First-principles data

compound	space group	case	lab value	functional	remark	formation energy [eV/atom]
HfZrS4	C2/m, no. 12	-	-	DFT-LDA	doubtful: it includes the strain energy of another functional's geometry	-1.7
Y3Sc2InN6	P3m1, no. 156	-	-	DFT (PBE)	-	-1.4
Sr2ZrTiO6	Pmm2	-	-	DFT (PBE)	-	-3.2
beta-germanium nitride	-	-	Ge3N4 (phase not stated): formation enthalpy -0.0917 eV/atom (298 K)	DFT (PBEsol)	doubtful: it includes the strain energy of another functional's geometry	-0.1
Na3Li3Cl4Br2	C2/m	-	-	WC	doubtful: it includes the strain energy of another functional's geometry	-1.8
Hf6NbVN8	P2/m, no. 10	-	-	DFT (PBEsol)	-	-1.8
SrHfRu4Si4	C2/m, no. 12	-	-	optB88-vdW	doubtful: it includes the strain energy of another functional's geometry	-0.6
WMoSe4	-	freestanding sheet	-	DFT (PBEsol)	-	-0.5